DFT results

According to RPBE//r²SCAN+rVV10, a neutral Mg atom on In's site in adsorbate-free InAs(110) (surface supercell of 1.57 nm²) (remark: r2SCAN+rVV10 missed its lab check) has an E_seg (layer 6 → top layer), negative if favorable of 0.31 eV, a total-energy difference E_2nd layer − E_6th layer of 0.07 eV, an energy change on moving the atom from the sixth layer to the third layer of 0.04 eV and a layer-6-to-layer-4 segregation energy, negative values favour segregation of 0.00 eV. According to HSE06-D3(BJ)//r²SCAN+rVV10, a neutral Si atom on As's site in adsorbate-free GaAs(110) (surface supercell of 1.35 nm²) (remark: r2SCAN+rVV10 missed its lab check; its electronic state is in doubt) has an E_seg (layer 6 → top layer), negative if favorable of -0.24 eV, a total-energy difference E_2nd layer − E_6th layer of -0.08 eV, an energy change on moving the atom from the sixth layer to the third layer of -0.02 eV and a layer-6-to-layer-4 segregation energy, negative values favour segregation of -0.04 eV.